Simulation summary

* La2W2O9 (P-1), Ta substituting for W (5-fold site), 1 in 4: hybrid DFT (HSE06) lattice parameter a 7.041 Å, lattice constant b 7.453 Å, c 7.265 Å, average nearest-neighbor distance at the 5-coordinate dopant site 1.919 Å, relative variation of the volume per atom 0.823 %
* intermetallic Fe5Co3Pd2 (C2/m, No. 12): MACE-MPA-0 (machine-learned potential) Debye temperature from elastic wave velocities 328.3 K
* In3Al2P3As2 (Imm2, No. 44), (100) slab, 8.2 Å film: DFT-PBEsol E_vac − E_VBM 5.13 eV
* indium aluminum arsenide InAl5As6 (C2, No. 5), neutral As-on-In antisite defect (As_In), 48-atom cell, from the pure elements: LAK (remark: doubtful: it includes the strain energy of another functional's geometry) ΔE_f 2.21 eV